DFT results

DFT (PBEsol) predicts that the cadmium hafnium oxide CdHfO₃ (R3c, rhombohedral) (fixed ZnHfO₃ cell) has an average nearest-neighbor distance of 2.009 Å and a ⟨d⟩ from the Cd site to its 3 NNs of 2.121 Å.